Calculated properties

Co2 Cu1 La3 [#14] by DFT (r2SCAN) => formation energy -0.01 eV per atom
Ca14 Mg1 Sr1 [#123] by DFT (r2SCAN) => formation energy 0.02 eV per atom
Ba1 Cd1 K2 P2 [#26] by r²SCAN+rVV10 => formation energy -0.72 eV per atom
C4 Os1 Sc3 [#12] by DFT (r2SCAN) => formation energy -0.55 eV per atom
Bi1 In1 S2 [#156] by r²SCAN+rVV10 => formation energy -0.52 eV per atom
CsZnCrSe3 [P21/m] by r²SCAN+rVV10 => formation energy -1.02 eV per atom
As4 At1 K1 O6 [#191] by r²SCAN+rVV10 => formation energy -1.38 eV per atom
Ni7Si2P5 [Pbcn] by DFT (r2SCAN) => formation energy -0.43 eV per atom